Simulation summary

Crystal, Case, Theory, Remark, Result
"a free-standing (0001) film of 7 cation layers cut from α (corundum, R-3c) Al2O3", "indexed on a 4.8 × 4.8 × 13.0 Å cell, 2×2 cell, bare, doped with 1 Sc for Al per 78 Å² cell, dopants in the middle layers", r2SCAN on r2SCAN+rVV10 geometries, not checked against measurements, solution energy (taking up bixbyite Sc2O3 and giving off corundum) 1.096 eV per Sc; unsigned change in vacuum-level step relative to the undoped film 0.16 eV
a free-standing (110) film of 6 cation layers cut from rutile (P42/mnm) GeO2, "2×1 cell, bare, doped with 2 Sc for Ge and 1 O vacancy per 36 Å² cell, dopants in the outermost cation layer", r2SCAN on r2SCAN+rVV10 geometries, not checked against measurements, solution energy (taking up bixbyite Sc2O3 and giving off rutile GeO2) 0.158 eV per Sc; change in E_vac(dopant side) − E_vac(far side) due to doping -0.96 eV